compound; space group; case; method; remark; result
CdI2-type TiCl2; P-3m1; (0001) surface, ending in Cl over Ti; r2SCAN+U+rVV10; -; outer atoms move out from slab middle (Cl) 0.02 Å
BaZrO3; R-3c, rhombohedral; Ba vacancy; r2SCAN with HSE06 band edges; -; "zero phonon line (electron capture at charge -1) 4.06 eV; relaxation energy (electron capture at charge -1) 1.00 eV; mean phonon energy (electron capture at charge -1) 52 meV; lower bound on the Huang Rhys factor (electron capture at charge -1) 19.0; classical barrier to nonradiative capture (electron capture at charge -1) 2.35 eV; emission peak if radiative (electron capture at charge -1) 3.06 eV"
Ba3In2P4; C2/c, monoclinic; In-on-Ba antisite defect, Wyckoff 4e, x = 0, y = 0.1, z = 0.25; DFT-HSE06; further charges may be stable; "transition level above valence band (+1/0) 0.76 eV; transition level below conduction band (+1/0) 1.06 eV; transition level above valence band (0/-1) 0.80 eV; transition level below conduction band (0/-1) 1.02 eV"
Ba2Mg(BO3)2; R-3m, rhombohedral; Li dopant on a Mg site, in the growth regime where the defect forms most readily; r2SCAN with HSE06 band edges; further charges may be stable; formation energy with Fermi level in mid gap -0.75 eV
KPb2(CO3)2F; P6_3/mmc, hexagonal; -; DFT-HSE06; -; theoretical layer band gap 4.42 eV
Zn3(AsO4)2; P2_1/c, monoclinic; Zn self-interstitial; DFT-HSE06; further charges may be stable; "transition level above valence band (+2/0) 3.64 eV; transition level below conduction band (+2/0) 0.74 eV"
CdSi0.875Ge0.125P2; I-42d, tetragonal; randomly substituted solid solution; DFT-r2SCAN; -; "mean nearest neighbour distances (Ge–P) 2.33 Å; mean nearest neighbour distances (Si–P) 2.26 Å"
Si2(CN2)N2; Aea2, orthorhombic; B dopant on a C site; r2SCAN with HSE06 band edges; further charges may be stable; "unpaired electrons (charge 0) 1; unpaired electrons (charge -1) 0.00"
2H-WSe2; -; Fe dopant on a W site, in the growth regime where the defect forms most readily; r2SCAN+rVV10 with HSE06 band edges; -; formation energy with Fermi level at valence band top (charge -4) 7.36 eV
antiperovskite Sr3BiN; -; Sr vacancy, in the growth regime where the defect forms most readily; r2SCAN+rVV10 with HSE06 band edges; further charges may be stable; formation energy with Fermi level in mid gap 1.64 eV
Cu2TiSe3; P2_1/m, monoclinic; -; DFT-HSE06; -; theoretical layer band gap 0.96 eV
Ti5Ge1.5Ga1.5; P6_3/mcm, hexagonal; randomly substituted solid solution; DFT-r2SCAN; -; mean sizes of spin moments in atomic spheres (Ti) 0.17 μB
Zr2Ni2GaBi; I-42d; (001) surface, ending in Zr over GaBi; DFT-r2SCAN; -; work function 3.66 eV
Y0.75Pr0.25VO3; Pnma; random alloy; r2SCAN+U; -; "mixing energy 9.8 meV/atom; interaction parameter 0.262 eV per shared site; net spin moment without 4f moments 0.40 μB/atom; density 5.79 g/cm³; volume above Vegard's law 0.3 %"
La2GaN3; C2/c, monoclinic; Cr dopant on a Ga site; r2SCAN with HSE06 band edges; further charges may be stable; "unpaired electrons (charge +3) 0.00; unpaired electrons (charge +2) 1; unpaired electrons (charge +1) 2; unpaired electrons (charge 0) 3; unpaired electrons (charge -2) 5; unpaired electrons (charge -3) 4"
LiInMo3O8; P3m1, trigonal; -; DFT-r2SCAN; -; formation energy -2.13 eV per atom
Lu2MoO6 (103); I-42m, tetragonal; top layer O, then O and Lu, from the bulk band edges; DFT-HSE06; -; ionization energy 8.38 eV
Si2N2O; Cmc2_1, orthorhombic; C dopant on a N site adjacent to a H interstitial defect; DFT-HSE06; -; net spin moment (charge 0) 0 μB
scheelite LuNbO4; I41/a; Lu on Nb's site; r2SCAN with HSE06 band edges; further charges may be stable; "transition level above valence band (+1/-1) 1.05 eV; transition level below conduction band (+1/-1) 4.30 eV; transition level above valence band (-1/-2) 1.19 eV; transition level below conduction band (-1/-2) 4.16 eV"
HfZrO4; Pc; Ga on Hf's site next to Si on Hf's site, an ordered alloy; DFT-HSE06; -; "binding energy (positive if they attract) (Ga_Hf(-1) + Si_Hf(+1) → Ga_Hf–Si_Hf(0)) 0.69 eV; binding energy (positive if they attract) (Ga_Hf(-1) + Si_Hf(0) → Ga_Hf–Si_Hf(-1)) 0.58 eV"
MgSe0.625Te0.375; P6_3mc, hexagonal; randomly substituted solid solution; r2SCAN+rVV10; -; "mixing energy 15.1 meV/atom; interaction parameter 0.129 eV per shared site; density 3.53 g/cm³; volume above Vegard's law -0.2 %"
SbP5O14; Pnma; O vacancy, site 8d at 0.12 0.5 0.68; r2SCAN with HSE06 band edges; further charges may be stable; "transition level above valence band (+2/0) 2.92 eV; transition level below conduction band (+2/0) 3.41 eV; transition level above valence band (0/-2) 3.94 eV; transition level below conduction band (0/-2) 2.38 eV"
Te2O5 (100); P2_1, monoclinic; top layer O, then O; DFT-r2SCAN; -; theoretical gap at face 1.97 eV
Cd2Sn2SbP3; C2, monoclinic; Al dopant on a Sn site; DFT-HSE06; -; "transition level above valence band (0/-1) 0.03 eV; transition level below conduction band (0/-1) 0.78 eV"
KNaSmTaO5; P4/nmm, tetragonal; H interstitial defect, in the growth regime where the defect forms most readily; r2SCAN with HSE06 band edges; -; "formation energy with Fermi level at valence band top (charge +1) -1.69 eV; formation energy with Fermi level at valence band top (charge -1) 4.75 eV"
Zr5CN4; R-3m; (10-11) surface, ending in Zr over N, C, Zr and Zr; DFT-r2SCAN; -; work function 3.51 eV
Cu2InAlTe4; I-42m, tetragonal; In-on-Cu antisite defect, in the growth regime where the defect forms most readily; r2SCAN+rVV10 with HSE06 band edges; further charges may be stable; formation energy with Fermi level in mid gap 1.11 eV
LaZnSbO; P4/nmm, tetragonal; H interstitial defect, in the growth regime where the defect forms most readily; r2SCAN with HSE06 band edges; -; formation energy with Fermi level in mid gap 1.75 eV
BaSrTeSe (10-11); R3m, rhombohedral; top layer half a plane of Ba, then Se and, on the other side, top layer half a plane of Ba, then Te; r2SCAN+rVV10; -; "mean surface energy 0.71 J/m²; mean tensile surface stress averaged over directions 0.1 N/m"
SrPdWO6; P312; (0001) surface, ending in half a plane of Sr over 3 O, from the bulk band edges; DFT-HSE06; -; electron affinity 2.03 eV
AuP10; P-1, triclinic; -; r2SCAN+rVV10; -; "exfoliation energy 18.9 meV/Å²; exfoliation energy 42 meV/atom; layer ionisation energy 5.15 eV; layer electron affinity 3.96 eV"
strontium vanadate fluorapatite (Sr5V3O12F); -; F vacancy; r2SCAN with HSE06 band edges; further charges may be stable; "transition level above valence band (+1/0) 4.69 eV; transition level below conduction band (+1/0) 0.97 eV"